At the DFT (LDA) level, polar orthorhombic (Pca21) ZrO2 with Ti on 6.25% of the cation sites ((111) film at -1% biaxial strain, one quasi-random Zr30Ti2O64 cell, single domain, axis 1 the long one and 3 along the polarization as counted from fluorite) (remark: not checked against measurements) shows an elastic tensor component C44 of 87 GPa, an elastic tensor component C55 of 96 GPa and an elastic tensor component C66 of 135 GPa.

At the DFT-r2SCAN level, polar orthorhombic (Pca21) ZrO2 with Ga on 12.5% of the cation sites and compensating vacancies on 3.12% of the O sites ((111) film at +2% biaxial strain, one quasi-random Zr28Ga4O62 cell, single domain, axis 1 the long one and 3 along the polarization as counted from fluorite) (remark: not checked against measurements; the polar phase is strongly distorted) shows an elastic tensor component C44 of 58 GPa, an elastic tensor component C55 of 30 GPa and an elastic tensor component C66 of 49 GPa.

At the DFT-r2SCAN level, polar orthorhombic HfO2 (space group 29) with a cation-site Ti fraction of 6.25% (biaxially strained (0%) (001) film, one Hf30Ti2O64 special quasi-random supercell, monodomain state, direction 1 the long axis and direction 3 the polar axis, with P measured from fluorite) (remark: not checked against measurements) shows an elastic tensor component C44 of 93 GPa, an elastic tensor component C55 of 81 GPa and an elastic tensor component C66 of 130 GPa.

At the DFT-r2SCAN level, polar orthorhombic (Pca21) Hf0.5Zr0.5O2 with Ce on 12.5% of the cation sites ((001) film at -2% biaxial strain, one quasi-random Hf14Zr14Ce4O64 cell, single domain, axis 1 the long one and 3 along the polarization as counted from fluorite) (remark: not checked against measurements) shows an elastic tensor component C44 of 88 GPa, an elastic tensor component C55 of 88 GPa and an elastic tensor component C66 of 131 GPa.

At the DFT-r2SCAN level, polar o-Hf0.5Zr0.5O2 co-doped on the cation sublattice with Sc (12.5%) and Ta (12.5%) (zero stress, single Hf12Zr12Sc4Ta4O64 SQS, single domain, axis 1 ∥ long axis, axis 3 ∥ P (fluorite reference)) (remark: not checked against measurements) shows an elastic tensor component C44 of 89 GPa, an elastic tensor component C55 of 83 GPa and an elastic tensor component C66 of 125 GPa.

At the DFT (LDA) level, Al–Ga co-doped polar o-phase Hf0.5Zr0.5O2 (Pca2_1) with Al on 6.25% and Ga on 6.25% of cation sites, compensated by vacancies on 3.12% of O sites (zero stress, single Hf14Zr14Al2Ga2O62 SQS, single domain, axis 1 ∥ long axis, axis 3 ∥ P (fluorite reference)) (remark: not checked against measurements) shows an elastic tensor component C44 of 63 GPa, an elastic tensor component C55 of 56 GPa and an elastic tensor component C66 of 79 GPa.

At the DFT (LDA) level, polar o-phase ZrO2 (Pca2_1) doped with Y on 6.25% of cation sites, with 1.56% of the O sites vacant for charge compensation and a further 1.56% vacant uncompensated (zero stress, single Zr30Y2O62 SQS, single domain, axis 1 ∥ long axis, axis 3 ∥ P (fluorite reference)) (remark: not checked against measurements) shows an elastic tensor component C44 of 78 GPa, an elastic tensor component C55 of 78 GPa and an elastic tensor component C66 of 106 GPa.

According to r2SCAN+rVV10, Pca2₁ HfO2 with 6.25% Gd on cation sites, compensated by vacancies on 1.56% of O sites (biaxially strained (-2%) (111) film, one Hf30Gd2O63 special quasi-random supercell, monodomain state, direction 1 the long axis and direction 3 the polar axis, with P measured from fluorite) (remark: not checked against measurements) has an elastic tensor component C44 of 94 GPa, an elastic tensor component C55 of 92 GPa and an elastic tensor component C66 of 132 GPa.

According to r2SCAN+rVV10, Pca2₁ HfO2 with 3.12% Mg on cation sites, compensated by vacancies on 1.56% of O sites (biaxially strained (0%) (001) film, one Hf31MgO63 special quasi-random supercell, monodomain state, direction 1 the long axis and direction 3 the polar axis, with P measured from fluorite) (remark: not checked against measurements) has an elastic tensor component C44 of 92 GPa, an elastic tensor component C55 of 90 GPa and an elastic tensor component C66 of 130 GPa.

At the DFT-HSE06 level, polar o-Hf0.5Zr0.5O2 co-doped on the cation sublattice with Sc (6.25%) and W (3.12%) (zero stress, single Zr15Hf14Sc2WO64 SQS, single domain, axis 1 ∥ long axis, axis 3 ∥ P (fluorite reference)) (remark: not checked against measurements) shows an elastic tensor component C44 of 92 GPa, an elastic tensor component C55 of 81 GPa and an elastic tensor component C66 of 123 GPa.

According to DFT-PBEsol, polar orthorhombic HfO2 (space group 29) with a cation-site Sn fraction of 6.25% (biaxially strained (+2%) (001) film, one Hf30Sn2O64 special quasi-random supercell, monodomain state, direction 1 the long axis and direction 3 the polar axis, with P measured from fluorite) (remark: not checked against measurements) has an elastic tensor component C44 of 84 GPa, an elastic tensor component C55 of 63 GPa and an elastic tensor component C66 of 104 GPa.

At the DFT-PBEsol level, polar orthorhombic Hf0.5Zr0.5O2 (space group Pca2₁) (biaxially strained (-1%) (011) film, one Hf16Zr16O64 special quasi-random supercell, monodomain state, direction 1 the long axis and direction 3 the polar axis, with P measured from fluorite) (remark: not checked against measurements) shows an elastic tensor component C44 of 87 GPa, an elastic tensor component C55 of 94 GPa and an elastic tensor component C66 of 133 GPa.

At the DFT-PBEsol level, the polar o-phase of ZrO2 (Pca2_1) with Si substituting 6.25% of the cations and 3.12% of the O sites left vacant without charge compensation (zero stress, single Zr30Si2O62 SQS, single domain, axis 1 ∥ long axis, axis 3 ∥ P (fluorite reference)) (remark: not checked against measurements) shows an elastic tensor component C44 of 73 GPa, an elastic tensor component C55 of 53 GPa and an elastic tensor component C66 of 90 GPa.

At the DFT (LDA) level, polar orthorhombic ZrO2 (space group 29) with a cation-site Ce fraction of 6.25% (biaxially strained (+2%) (001) film, one Zr30Ce2O64 special quasi-random supercell, monodomain state, direction 1 the long axis and direction 3 the polar axis, with P measured from fluorite) (remark: not checked against measurements) shows an elastic tensor component C44 of 81 GPa, an elastic tensor component C55 of 75 GPa and an elastic tensor component C66 of 104 GPa.

According to r2SCAN+rVV10, Pca2₁ HfO2 with 3.12% Ba on cation sites, compensated by vacancies on 1.56% of O sites (biaxially strained (0%) (001) film, one Hf31BaO63 special quasi-random supercell, monodomain state, direction 1 the long axis and direction 3 the polar axis, with P measured from fluorite) (remark: not checked against measurements) has an elastic tensor component C44 of 95 GPa, an elastic tensor component C55 of 92 GPa and an elastic tensor component C66 of 127 GPa.

According to DFT-PBEsol, Pca2₁ ZrO2 with 6.25% Sr on cation sites, compensated by vacancies on 3.12% of O sites (biaxially strained (-2%) (001) film, one Zr30Sr2O62 special quasi-random supercell, monodomain state, direction 1 the long axis and direction 3 the polar axis, with P measured from fluorite) (remark: not checked against measurements) has an elastic tensor component C44 of 79 GPa, an elastic tensor component C55 of 77 GPa and an elastic tensor component C66 of 107 GPa.